- Ba2Ag3Sn5 [C222, orthorhombic], yttrium substituting for barium (Y_Ba), on 1 of 6 sublattice sites: DFT (r2SCAN) mean density of states in a window of roughly ±0.4 eV centred on EF 0.367 states/eV per atom
- NaCuZrS3 [Cmcm, orthorhombic], cobalt substituting for copper (Co_Cu), on 1 of 6 sublattice sites: DFT (r2SCAN) energy of substitution 0.19 eV
- Co3PtNi3 [P63/m, hexagonal]: hybrid DFT (HSE06) calculated energy band gap 0.00 eV
- (100) BaCuGe3 surface [I4mm, tetragonal], 6.8 Å thick film: HSE12s+SOC calculated energy band gap 0.00 eV